[r²SCAN+rVV10] tellurantimony (diantimony tritelluride), Au on the Sb site (Au_{Sb}): shortest Au–Te bond length, q = -2 = 2.64 Å, displacement of Au from the lattice site in charge state -2 = 1.24 Å